DFT-PBE gives the (100) facet of TiCs2BrICl4 (I4mm, No. 107) (7.4 Å slab) (remark: doubtful: it includes the strain energy of another functional's geometry) a surface energy per unit area of 0.03 J m⁻².

DFT-PBE gives the (10-10) facet of ordered Zr0.5Ti0.5N (R-3m, No. 166) (4.5 Å slab) a surface energy per unit area of 2.54 J m⁻².

DFT-PBE predicts that the (110) surface of InN (F-43m) (14.1 Å film) (remark: doubtful: it includes the strain energy of another functional's geometry) has a surface energy per unit area of 1.29 J m⁻².

DFT-PBEsol gives the (11-20) facet of MoW2N3 (P-6m2, No. 187) (4.3 Å slab) a surface energy per unit area of 2.31 J m⁻².

PET-OMat-S (machine-learned potential) gives the (11-20) surface of GaAl2P3 (P3m1) (5.8 Å film) a surface energy per unit area of 0.89 J m⁻².

DFT-PBE predicts that the (100) facet of GaIn2P3 (Imm2, No. 44) (6.1 Å slab) (remark: doubtful: it includes the strain energy of another functional's geometry) has a surface energy per unit area of 0.65 J m⁻².

PET-MAD-S 1.6 (machine-learned potential) predicts that the (11-20) facet of IrAl (R-3m, No. 166) (4.2 Å slab) has a surface energy per unit area of 2.33 J m⁻².

DFT-PBE predicts that the (100) surface of NiCu5 (C2/m) (6.1 Å film) (remark: doubtful: it includes the strain energy of another functional's geometry) has a surface energy per unit area of 1.76 J m⁻².

PET-OMat-S (machine-learned potential) gives the (001) facet of Au2Mn (I4/mmm, No. 139) (4.3 Å slab) a surface energy per unit area of 1.06 J m⁻².

DFT-PBEsol predicts that the (11-20) surface of BeGeAs2 (R3m) (9.7 Å film) (remark: doubtful: it includes the strain energy of another functional's geometry) has a surface energy per unit area of 0.91 J m⁻².

DFT-PBE gives the (111) facet of cesium titanium(IV) chloride (Fm-3m, No. 225) (11.8 Å slab) (remark: doubtful: it includes the strain energy of another functional's geometry) a surface energy per unit area of 0.04 J m⁻².

DFT-PBEsol predicts that the (10-10) facet of hexagonal cadmium(II) telluride (16.2 Å slab) (remark: doubtful: it includes the strain energy of another functional's geometry) has a surface energy per unit area of 0.31 J m⁻².